First-principles data

individual F atom on the (110) surface of Ir by r2SCAN+rVV10 (remark: not checked against measurements; the program warned about an electronic state; the slab's magnetism may be an artefact) → energy change on adsorbing an isolated atom on the surface (negative if bound) -3.974 eV
fluorinated monoclinic HfO2(-111) surface (18.3 F/nm²), surface Hf atom (bonded to 4 F and 4 O; 2.2 Å below the adsorbate-free surface's top heavy atom) beside intact adsorbed WF6, surface coverage 0.76 nm⁻² by PBEsol ΔSCF on r2SCAN+rVV10 geometries (remark: its lab check passed, but had no case like this; the surface is metastable, as it has a lower form; its calibration, in a metal, may not carry over; a bond of the surface opens; less sure for a transition metal in a compound) → Hf 4f7/2 core-level binding energy (CLBE, from the surface's pre-adsorption vacuum level, aligned to one measured peak) 24.27 eV
the reaction RhCl(CO)2* → Rh(CO)2* + Cl* on Si-terminated MnP-type RhSi(011) (axes b < a < c) precovered with 20.2 Rh per nm², 1.58 nm² cell by rev-vdW-DF2 (remark: the surface itself rearranges) → Rh–Cl distance in the transition state, breaking bond 3.19 angstrom, absolute value of the transition-state imaginary frequency, frozen slab 9 1/cm, total net Bader charge of the adsorbed species in the TS geometry -1.00 e, ZPE correction to the forward barrier -0.01 eV
Ta2Si (I4/mcm), free-standing 1.6 nm thick (110) film, 15 atomic layers, both faces Ta-terminated and cut 0.75 Å above the next Si layer, 300 K, current along [1-1-1] by RPBE on rescaled r2SCAN geometries (remark: not checked against measurements) → conductance per unit width in the ballistic limit 10.3 G₀/nm, Sharvin conductance per unit area 0.496 ×10¹⁵ S/m², specific ballistic conductance (G/A) divided by its bulk value 1.12, conductivity normalised by its bulk value at the same constant τ 0.906
elemental ruthenium (P63/mmc, #194), W_Ru-O_i pair, supercell of 96 sites, pair distance 3.14 Å, 2 shared host neighbours, O with 4 neighbouring Ru by r2SCAN → change in total relaxation volume on association of the two defects -0.1 Å³, maximum host-atom displacement 0.37 angstrom, q_Bader(W) 0.85 e, closest W-Ru contact 2.62 angstrom, offset Δr(W) from the lattice site 0.03 angstrom, q_Bader(O) -0.96 e
AlAs (F-43m), Zn on Al's site at the Al core of the 30° Shockley partial, Burgers vector 1/6⟨112⟩, line along ⟨110⟩, glide plane (111), core structure: glide set, with its core atoms paired along the line, one defect per 16.1 Å of line by HSE06 on r2SCAN geometries (remark: the same calculation in r2SCAN missed its lab check in Si; includes the potential of a charged line, which depends on the cell) → Eb to the dislocation (Eb > 0 attractive), EF at midgap, q_core = +1, q_bulk = -1 0.81 eV, segregation energy to the dislocation for charge state -1, sign chosen so that positive means attraction -0.01 eV
amorphous In-Zn-O with In:Zn = 1:1, H atom (neighbours In at 1.88 Å (which has 4 O), In at 1.98 Å (5 O); nearest O at 2.46 and 2.53 Å) at interstitial H (charge -1; as H on metal; nearest metals In at 1.9 Å, In at 2.0 Å, In at 2.6 Å, In at 3.2 Å and In at 3.5 Å) by HSE06 on r2SCAN geometries (remark: such values missed their lab check, which had only other elements; a learned potential made the glass; usually not the lowest form at this charge) → electric quadrupole coupling constant C_Q of the ²H nucleus 0.038 MHz, asymmetry parameter of the nuclear quadrupole interaction 0.60
hydroxylated anatase TiO2(001), with 4.7 terminal OH per nm², C atom (in C3H8O2Ti; bonded to 3 H and C; one of 2 alike) of the adsorbed product of the step (O)2Ti(OiPr)2* + H2O → (O)2Ti(OH)(OiPr)* + iPrOH (earlier: Ti(OiPr)4 binds at O-H and loses OiPr as iPrOH, then the grafted group loses OiPr as iPrOH to another O-H), coverage 0.78 per nm² by r2SCAN ΔSCF on r2SCAN+rVV10 geometries (remark: not checked against measurements; the real surface's full reconstruction is left out; the product may have lower forms) → core-level C 1s binding-energy shift (relative to C bonded to 3 H and C in gaseous Ti(OiPr)4) -0.35 eV, initial-state part of the C 1s shift (relative to C bonded to 3 H and C in gaseous Ti(OiPr)4) 0.46 eV, final-state (screening) part of the C 1s shift (relative to C bonded to 3 H and C in gaseous Ti(OiPr)4) -0.81 eV
NHMe2/Au(111) (bare surface), molecularly adsorbed at 0.86 per nm² by r2SCAN+rVV10 (remark: the real surface's reconstruction is left out) → minimum N-Au distance between adsorbate N and surface Au 2.36 angstrom, largest C-N bond length change, adsorbed minus free molecule 0.015 angstrom
inward diffusion of B at the Si-terminated tetragonal WSi2(112) surface, 1.2 B atoms/nm², from its most stable site up to 2.15 Å deep to that 2.15 to 4.3 Å deep by r2SCAN+rVV10 + harmonic transition-state theory on rescaled rev-vdW-DF2 geometries and vibrations (remark: not checked against measurements; a lower route may have been missed; the saddle leads to a state with a displaced host atom) → log₁₀(k/s⁻¹) at 200 °C -0.2, log₁₀(k/s⁻¹) at 300 °C 2.1, log₁₀(k/s⁻¹) at 400 °C 3.8
reaction H2O + Al(OH)2(NH2)(H2O) → NH3 + Al(OH)3(H2O) in aqueous solution, non-ionized species at 1 mol·L⁻¹ in pure water, solvent not modeled explicitly by ωB97M-V/C-PCM//B3LYP-D4 (remark: checked against only a few measurements) → Gibbs free energy of reaction at 25 °C 25.1 kJ/mol
amorphous In-Zn-O with In:Zn = 2:1, O atom (bonded to 2 In and 2 Zn at 2.03 to 2.21 Å), pristine, quenched model 4 by HSE06 on r2SCAN geometries (remark: such values missed their lab check; a learned potential made the glass) → ¹⁷O quadrupolar coupling constant C_Q 3.59 MHz
Rh(CH2CHCH2) adsorbed on Al/Rh-terminated RhAl(110) precovered with 3.0 Cl per nm², 1.01 nm² cell by rev-vdW-DF2 (remark: this method missed its lab check on clean surfaces; the layer rearranges into a higher form than its reference, and a lower one may exist) → E_form (ref. Rh(s), CH4(g), H2(g)) 2.95 eV, adsorption energy difference from the bare surface (positive if weaker) 0.02 eV
hafnon (hafnium(IV) silicate), F replacing O neighboring P replacing Si (F(O)–P(Si)), charge -1, spin 1/2, about C1 symmetry, nucleus: O with 1 P at 1.78 Å and 2 Hf at 2.04 to 2.08 Å, 1.78 Å from the atom with the most spin by r2SCAN on HSE06 geometries (remark: this charge is never the stable one) → N↑ − N↓ in the atom's Voronoi cell 0.129 electrons
MgCl2(10-14), ligand transfer Cl* + Ga(CH3)3 → CH3* + GaCl(CH3)2, which hands CH3 to a top Mg atom (originally bonded to 5 Cl), 1.56 nm² surface cell by r2SCAN+rVV10 → new C–Mg bond length in the product 2.24 angstrom
gallium mononitride, B replacing Ga neighboring Fe replacing Ga (B(Ga)–Fe(Ga)), charge +1, spin 3, about C1 symmetry, nucleus: Ga with 4 N at 1.93 to 1.94 Å, 4.49 Å from the atom with the most spin by DD-PBE0 on HSE06 geometries (remark: a state with opposed spins is lower; not HSE06's ground state; the isotropic part lacks core polarization) → gallium-69 contact hyperfine constant -15.9 MHz, dipolar hyperfine coupling T(⁶⁹Ga) (A∥ = A_iso + 2T) 0.21 MHz